Calculated properties

We ran rev-vdW-DF2 on a 6-atom Co cluster on bare α-MoO3(010) (lowest form found, unreacted with the surface) (remark: the same calculation in r2SCAN+rVV10 missed its lab check; may include a change of the surface itself; an atom lies within the surface) and found that its energy per atom relative to the bulk metal is 1.24 eV, its E$_b$ = (E$_{slab}$ + n E$_{atom}$ − E$_{cluster}$/slab)/n is 3.93 eV, its fragmentation energy into adsorbed clusters of 4 and 2 atoms is -0.52 eV and its fragmentation energy into adsorbed clusters of 3 and 3 atoms is -0.46 eV.
We ran r2SCAN+rVV10//rev-vdW-DF2 on the SiH adsorbate on the silicon-terminated (110) face of Mo$_3$Si already covered by 14.8 additional silicon atoms per square nanometer (A = 1.35 nm²) (remark: the same calculation in rev-vdW-DF2 missed its lab check on clean surfaces; an adsorbed state may be short-lived; the layer has a lower arrangement that the search missed) and found that its formation energy relative to SiH$_4$(g) and H$_2$(g) is -0.07 eV and its adsorption energy difference from the bare surface (positive if weaker) is 0.63 eV.
We ran r2SCAN on an H atom (of a hydroxyl; nearest O at 0.969 and 2.19 Å; its O has Ga at 2.24 Å (which has 6 O), In at 2.26 Å (5 O), In at 2.28 Å (6 O)) at interstitial H (charge -1; as a hydroxyl; nearest metals Ga at 2.4 Å, In at 2.6 Å, In at 2.7 Å, In at 2.8 Å and In at 2.9 Å) in amorphous In-Ga oxide (In:Ga = 3:1) (remark: such values missed their lab check, which had only other elements; a learned potential made the glass; metals trap two of the electrons, and in HSE06 such forms are almost never as stable as charge +1; includes a lasting rearrangement of the glass) and found that its ²H C_Q is 0.286 MHz and its EFG tensor asymmetry is 0.03.
We ran r2SCAN ΔSCF on r2SCAN+rVV10 geometries on an N atom (in a molecule with no bond to the surface; bonded to H and 2 C) of intact adsorbed imidazole on α-cristobalite SiO2(101) with 2.4 OSiMe3 and 2.4 OH per nm² (coverage 0.61 per nm²) (remark: not checked against measurements; one of several forms of this termination) and found that its core-level N 1s binding-energy shift (relative to N bonded to H and 2 C in gaseous imidazole) is -0.74 eV, its initial-state part of the N 1s shift (relative to N bonded to H and 2 C in gaseous imidazole) is 0.26 eV and its final-state (screening) part of the N 1s shift (relative to N bonded to H and 2 C in gaseous imidazole) is -1.00 eV.
We ran HISS on the H$_{i}$-Ga$_{Al}$ associate in alpha-aluminum oxide (spin state with total moment 1 μB for defect charge -2 and 0 μB for defect charge -3, metastable form of the defect at charge -2) (remark: it has rearranged away from the named sites; the pair isn't bound at some charges; such barriers missed their lab check, and real ones can be far lower) and found that its electron capture barrier E$_b$ (classical, CCD, initial charge state q = -2) is 0.03 eV and its Marcus barrier for electron capture in charge state -2 is 0.03 eV.
When the gas-phase dissociative electron attachment e⁻ + PH(NEt2)2 → PH(NEt2) + NEt2⁻ is calculated with ωB97M-V//ωB97X-D3(BJ) (remark: not checked against measurements), the thermochemical threshold at 0 K is 2.16 eV.
When the reaction O-H* + InMe3 → O-InMe2* + CH4 (first ligand exchange) on 2×1-reconstructed Ge(100) with OH and H sharing each dimer and no alternation of the OH side along the row (surface supercell of 1.28 nm²) is calculated with HSE06-D3(BJ)//r2SCAN+rVV10 (remark: r2SCAN+rVV10 missed its lab check on barriers), the activation barrier relative to the adsorbed state is 0.86 eV, the transition state energy with respect to the isolated reactants is -0.21 eV, the activation energy of the reverse reaction starting from the adsorbed products is 1.67 eV and the overall activation energy, largest rise from any state to a later one, with desorption included is 0.86 eV.
When gallium atoms randomly occupying silicon lattice sites in NiSi (nickel monosilicide) in Pnma (Si-site fraction 6%, overall site fraction 3.1/100, no phonons, direction-averaged) is calculated with LDA + Kubo-Greenwood on PBEsol geometries (remark: the extrapolation to zero broadening is over 20% unsure; may be somewhat high, as the method gives the perfect crystal a resistivity too), the residual (zero-temperature) resistivity is 4.3 μΩ·cm and the residual resistivity per unit defect concentration is 1.4 μΩ cm per % of sites.
When an ordered monolayer of the thiol C10H5F17S (R-SH → RS* + H*, R = 1H,1H,2H,2H-perfluorodecyl, H* on a surface anion) on bare tetragonal SrTiO3(001), SrO-ended (2.2 × 10¹⁴ molecules/cm², 2 per cell) is calculated with rev-vdW-DF2 (remark: this kind of calculation missed its lab check; such tilts were far too large), the mean tilt angle θ of the tails relative to the surface normal is 56 deg.
When C$_{B}$ in Al$_7$BN$_8$ in Cm (alloy with an ordered atomic arrangement) is calculated with r2SCAN, the N$_{unpaired}$ (q = -2) is 1 and the C site-projected magnetic moment inside the PAW augmentation sphere, defect charge -2 is 0.43 Bohr magnetons.
When HfC (hafnium carbide) in Fm-3m ((111)[11-2] shear loading, all other σ$_{ij}$ = 0) is calculated with r2SCAN (remark: past the first instability in r2SCAN), the separation of the hafnium–carbon neighbours most extended by the load when sheared to 42% strain is 2.692 angstrom, the separation of the hafnium–carbon neighbours most extended by the load when sheared to 45.5% strain is 2.734 angstrom and the separation of the hafnium–carbon neighbours most extended by the load when sheared to 49% strain is 2.776 angstrom.
When an In atom (with a share of the trapped electrons; neighbours O at 2.12, 2.18, 2.25 and 2.54 Å; nearest metal Zn at 3.33 Å; 2.82 Å from the defect) at interstitial H (charge -1; as a hydroxyl; nearest metals Ga at 2.3 Å, In at 2.7 Å, In at 2.8 Å, In at 3.1 Å and Ga at 3.2 Å) in amorphous InGaZnO_x (In/Ga/Zn molar ratio 2/3/1) is calculated with LAK on r2SCAN geometries (remark: such values missed their lab check, which had only other elements; a learned potential made the glass; it may ionize in a larger cell; metals trap two of the electrons, and in HSE06 such forms are almost never as stable as charge +1; the sign means little, as η is near 1), the ¹¹⁵In C_Q is 210 MHz and the EFG tensor asymmetry is 0.89.